First-principles data

Ir_2 cluster on Si(110):H with each top-layer Si atom bonded to one H, putative ground state, reactive adsorption included by HSE06+D3(BJ)//r²SCAN+rVV10 (remark: the same calculation in r2SCAN+rVV10 missed its lab check; it reacts with the surface, and a lower structure may well be missing) → binding energy per atom against isolated adatoms (positive if bound) 0.90 eV, binding energy per atom against free atoms (positive if bound) 6.03 eV
a 3-atom Co cluster on α-cristobalite SiO2(101) with 4.9 F per nm², lowest form found, unreacted with the surface by r²SCAN+rVV10 (remark: this method missed its lab check; rests on an intact structure that is metastable against reacting with the surface; the flat form isn't level) → binding energy per atom against isolated adatoms (positive if bound) 1.55 eV, energy to detach one atom as an isolated adatom 2.32 eV, binding energy per atom against free atoms (positive if bound) 1.82 eV
5-atom Cu cluster on TiN(111), with a full layer of O in the places of the next N, and H on one O in three, lowest-energy structure found, unreacted with the surface by r²SCAN+rVV10 (remark: this method missed its lab check; the intact adatom is only metastable; an idealized termination) → binding energy per atom against isolated adatoms (positive if bound) 1.32 eV, energy to detach one atom as an isolated adatom 1.98 eV